Within SevenNet-0 (machine-learned potential), A15 Cr3Rh in Pm-3n (+3% shear strain between [110] and [001]) is found to have an elastic strain energy of 0.483 meV per atom and a shear component of the stress tensor of 0.418 GPa.